Formula	Case	Method	Remark	Mean electronic dielectric constant
t-Hf0.5Zr0.5O2 (space group P42/nmc) co-doped with 12.5% Gd and 6.25% Ce on cation sites plus 3.12% compensating V_O per O site	σ = 0, single SQS configuration, Hf13Zr13Gd4Ce2O62	r²SCAN	not checked against measurements; the tetragonal cell is distorted, and is tetragonal only on average; nearer to cubic than to tetragonal	4.94
polar orthorhombic (Pca21) ZrO2 with Sc on 12.5% of the cation sites and compensating vacancies on 3.12% of the O sites	stress-free, one quasi-random Zr28Sc4O62 cell	PBEsol	not checked against measurements	5.39
polar Pca2₁ HfO2 with cation-site Al and anion-site F fractions of 6.25% and 3.12% respectively	σ = 0, single SQS configuration, Hf30Al2O62F2	PBEsol	not checked against measurements	4.97
barium-doped HfO2, monoclinic P21/c polymorph, 3.12% cation-site substitution, 1.56% of O sites vacant as compensation	σ = 0, single SQS configuration, Hf31BaO63	PBEsol	not checked against measurements	4.94
O-deficient t-HfO2 (P42/nmc) with 3.12% of O sites vacant and uncompensated	lattice-matched to the (001) plane of the polar phase at -2% biaxial strain, in its own lowest-energy orientation, Hf32O62 supercell	PBEsol	not checked against measurements	5.59
HfO2 (polar orthorhombic, No. 29) doped with Sc and Nb on 12.5% and 12.5% of the cation sites respectively	σ = 0, single SQS configuration, Hf24Sc4Nb4O64	HSE06	not checked against measurements	4.59
P42/nmc tetragonal ZrO2 containing 3.12% gadolinium and 3.12% tantalum on the metal sites	σ = 0, single SQS configuration, Zr30GdTaO64	PBEsol	not checked against measurements	5.57
tetragonal (P42/nmc) Hf0.5Zr0.5O2 with La on 6.25% of the cation sites, Ga on 6.25% of the cation sites and compensating vacancies on 3.12% of the O sites	stress-free, one quasi-random Hf14Zr14La2Ga2O62 cell	PBEsol	not checked against measurements; the tetragonal cell is distorted, and is tetragonal only on average; the cell is held, and may deform if free	5.24
monoclinic (P21/c) ZrO2 with N on 3.12% of the anion sites and H on 3.12% of the anion sites	stress-free, Zr32O60N2H2 cell	LDA	not checked against measurements	5.43
tetragonal (P42/nmc) HfO2:Nd with Nd at a cation-site fraction of 6.25% and compensating V_O at an O-site fraction of 1.56%	σ = 0, single SQS configuration, Hf30Nd2O63	r²SCAN	not checked against measurements; the tetragonal cell is distorted, and is tetragonal only on average	4.69
Gd,Ga-codoped m-Hf0.5Zr0.5O2 (P21/c), 6.25% Gd and 6.25% Ga per cation site, compensating V_O on 3.12% of O sites	σ = 0, single SQS configuration, Hf14Zr14Gd2Ga2O62	HSE06	not checked against measurements	4.28
tetragonal (P42/nmc) Hf0.5Zr0.5O2 with Gd on 12.5% of the cation sites and compensating vacancies on 3.12% of the O sites	stress-free, one quasi-random Hf14Zr14Gd4O62 cell	r²SCAN	not checked against measurements; the tetragonal cell is distorted, and is tetragonal only on average; nearer to cubic than to tetragonal	4.81
P21/c monoclinic phase of HfO2 with Ti dopants occupying 25% of cation sites	σ = 0, single SQS configuration, Hf24Ti8O64	r²SCAN	not checked against measurements	5.04
tetragonal (P42/nmc) Hf0.5Zr0.5O2:Dy with Dy at a cation-site fraction of 12.5% and compensating V_O at an O-site fraction of 3.12%	σ = 0, single SQS configuration, Hf14Zr14Dy4O62	PBEsol	not checked against measurements; the tetragonal cell is distorted, and is tetragonal only on average; nearer to cubic than to tetragonal	5.24
tetragonal (P42/nmc) ZrO2 with Ce on 18.8% of the cation sites	stress-free, one quasi-random Zr26Ce6O64 cell	r²SCAN	not checked against measurements	5.46
polar Pca2₁ ZrO2 with cation-site Nb and anion-site N fractions of 3.12% and 1.56% respectively	σ = 0, single SQS configuration, Zr31NbO63N	HSE06	not checked against measurements	4.77
tetragonal ZrO2:Ce (P42/nmc, Ce at 12.5% of cations)	epitaxial constraint: polar phase (111), biaxial strain -2%, orientation of lowest energy for this phase, 1 SQS, Zr28Ce4O64	LDA	not checked against measurements	5.92
tetragonal P42/nmc Hf0.5Zr0.5O2 with Y substituting 3.12% of the cation sites and H substituting 1.56% of the anion sites	σ = 0, single SQS configuration, Zr16Hf15YO63H	PBEsol	not checked against measurements	5.38
indium-doped HfO2, monoclinic P21/c polymorph, 6.25% cation-site substitution, 1.56% of O sites vacant as compensation	σ = 0, single SQS configuration, Hf30In2O63	r²SCAN	not checked against measurements	4.51
tetragonal ZrO2:Ti (P42/nmc, Ti at 12.5% of cations)	epitaxial constraint: polar phase (111), biaxial strain +2%, orientation of lowest energy for this phase, 1 SQS, Zr28Ti4O64	r2SCAN+rVV10	not checked against measurements; the tetragonal cell is distorted, and is tetragonal only on average	5.16
Hf0.5Zr0.5O2 (polar orthorhombic, No. 29) doped with In and Ta on 3.12% and 3.12% of the cation sites respectively	σ = 0, single SQS configuration, Hf15Zr15InTaO64	LDA	not checked against measurements	5.35
(Sc, P) co-doped monoclinic Hf0.5Zr0.5O2 (P21/c) with 3.12% Sc and 3.12% P on the cation sites	σ = 0, single SQS configuration, Hf15Zr15ScPO64	LDA	not checked against measurements	5.06
monoclinic (P21/c) HfO2 with Ga on 12.5% of the cation sites and Ta on 12.5% of the cation sites	stress-free, one quasi-random Hf24Ga4Ta4O64 cell	HSE06	not checked against measurements	4.35
Al,Ge-codoped m-ZrO2 (P21/c), 12.5% Al and 6.25% Ge per cation site, compensating V_O on 3.12% of O sites	σ = 0, single SQS configuration, Zr26Al4Ge2O62	r2SCAN+rVV10	not checked against measurements	4.58